Simulation summary

| compound | space group | system | theory | WF [eV] |
|---|---|---|---|---|
| YPt2In | - | (010) film, about 9 Å thick (on the ordered crystal's own axes), with Cd for the outermost In | HISS | 4.1 |
| (100)-oriented tetragonal Ti₆RhCu surface | I4/mmm, tetragonal | 8.5 Å thick film | HISS | 4.1 |